hydroxylated α-cristobalite SiO<sub>2</sub>(101) (single silanols, 4.9 OH/nm²), band of the O-H stretch of hydrogen-bonded OH bonded to Si (the lower in wavenumber of 2 such; one mode per cell) at the reacting site after the step O-SiMe3* + SiH(NMe2)3 → O-SiH(NMe2)2* + SiMe3(NMe2) (earlier: SiMe3(NMe2) binds at O-H and loses NMe2 as HNMe2), 1.6 nm² supercell by r²SCAN+rVV10 (remark: the product may have lower forms) -> mean length of the stretching bonds 1.014 Å, Cartesian force constant between the bond's two atoms (along the bond) 28.0 eV/Å², hydrogen-bond length from H to N 1.67 Å
a-InGaZnO<sub>4</sub> surface at a coverage of 6.9 OH/nm², band of the symmetric Si-Cl stretch of Cl bonded to Si (mixed with the Si-Si stretch of Si bonded to three Cl and Si; the highest in wavenumber of 3 such; one mode per cell) at the reacting site before the step O-Si(SiCl3)Cl2* + H2O → O-Si(SiCl3)Cl(OH)* + HCl (earlier: Si2Cl6 binds at O-H and loses Cl as HCl; SiCl3 = trichlorosilyl), 1.2 nm² supercell by r²SCAN+rVV10 (remark: one small patch, and a learned potential made the glass) -> mean length of the stretching bonds 2.053 Å, Cartesian force constant between the bond's two atoms (along the bond) 14.1 eV/Å², share of the named motion in the band 46 %
otherwise H-covered Si(001)-2×1, band of the symmetric Si-B stretch of BH2 bonded to two Si (one mode per cell) at the reacting site after the step B2H6(g) → BH3* + BH3(g) (at the two atoms of one dimer (bare Si and bare Si)), 2.4 nm² cell by rev-vdW-DF2 (remark: the product may have lower forms) -> mean length of the stretching bonds 2.070 Å
clean Ru(0001), band of the Si-F stretch of F bonded to Si (the higher in wavenumber of 2 such; one mode per cell) at the reacting site before the step F* + SiF3* → SiF4 (earlier: SiF4 dissociates at its bond to F), 1.0 nm² supercell by DFT-PBEsol -> mean length of the stretching bonds 1.596 Å